DFT results

With PBEsol, we obtain for phosphorus substituting for sulfur (P_S) (2-fold site) in triclinic Au5BiS4 (P-1, triclinic) (1 of 12 replaced) a substitution energy of 0.68 eV.

With r2SCAN, we obtain for rhodium substituting for germanium (Rh_Ge) (site 2 of 2) in orthorhombic GeS2 (Fdd2, orthorhombic) (1 of 12 replaced) a substitution energy of 1.67 eV.

With PBEsol, we obtain for Au substituting for Hg in HgZn2Se3 (Cc) (1 in 6) a substitution energy of 1.17 eV.

With HSE06, we obtain for Pb substituting for Y in scheelite-type YVO4 (I41/a) (1 in 8) (remark: doubtful: it includes the strain energy of another functional's geometry) a substitution energy of 8.85 eV.

Calculations on zinc substituting for aluminum (Zn_Al) in cubic Al12W (Im-3, cubic) (1 of 24 replaced) with PBEsol yield a substitution energy of 0.33 eV.

Calculations on sulfur substituting for nitrogen (S_N) (next to 4 Cr, 1 Mo and 1 Ta) in tetragonal CrMo2N2Ta (P4mm, tetragonal) (1 of 8 replaced) with r2SCAN yield a substitution energy of 1.36 eV.

With PBEsol, we obtain for nickel substituting for rhodium (Ni_Rh) in orthorhombic AsRhS (Pca2_1, orthorhombic) (1 of 8 replaced) a substitution energy of 1.31 eV.

With r2SCAN, we obtain for phosphorus substituting for sulfur (P_S) (site 2 of 6) in trigonal Mo3S6Se2Sn (P3m1, trigonal) (1 of 18 replaced) (remark: doubtful: it includes the strain energy of another functional's geometry) a substitution energy of 1.57 eV.

Calculations on ruthenium substituting for vanadium (Ru_V) in pseudolyonsite (Cu3O8V2) (1 of 4 replaced) with r2SCAN (remark: not the ground state; doubtful) yield a substitution energy of 6.31 eV.

With r2SCAN+SOC, we obtain for cadmium substituting for iridium (Cd_Ir) in trigonal IrSn (P-3m1, trigonal) (1 of 18 replaced) (remark: doubtful: it includes the strain energy of another functional's geometry) a substitution energy of 0.49 eV.

Calculations on bromine substituting for iron (Br_Fe) in rhombohedral FeLa2LiO6 (R-3, rhombohedral) (1 of 4 replaced) with vdW-DF-C09 (remark: not the ground state; doubtful: it includes the strain energy of another functional's geometry) yield a substitution energy of 6.06 eV.

Calculations on gallium substituting for silicon (Ga_Si) (5-fold site) in tetragonal IrSi3Y (I4mm, tetragonal) (1 of 15 replaced) with LDA (remark: doubtful: it includes the strain energy of another functional's geometry) yield a substitution energy of 0.35 eV.

Calculations on palladium substituting for nickel (Pd_Ni) in cubic CuNi4Ta (F-43m, cubic) (1 of 16 replaced) with r2SCAN yield a substitution energy of 0.53 eV.

Calculations on lead substituting for boron (Pb_B) in cubic BN (1 of 27 replaced) with MACE-MPA-0 (machine-learned potential) yield a substitution energy of 13.24 eV.

Calculations on silver substituting for nickel (Ag_Ni) in monoclinic BNiRh2Y (P2/m, monoclinic) (1 of 6 replaced) with r2SCAN (remark: doubtful: it includes the strain energy of another functional's geometry) yield a substitution energy of 1.29 eV.

With HSE06, we obtain for germanium substituting for arsenic (Ge_As) (site 2 of 2) in a sheet of As2O3 (1 of 8 replaced) a substitution energy of 0.62 eV.